Calculated properties

Calculations on the reaction CH3CH2OH* → CH3CH2O* + H* on Ru(0001) precovered with 1.3 cod per nm² (1.59 nm² cell, cod: 1,5-cyclooctadiene) with rev-vdW-DF2 yield an O-H bond length in the transition state (breaking bond) of 1.43 Å, a rigid-slab imaginary frequency at the first-order saddle point, given as a positive number of 913 cm^-1, a q$_{Bader}$(ads) at the TS of -0.42 e and a ΔZPE‡ (forward) of -0.23 eV.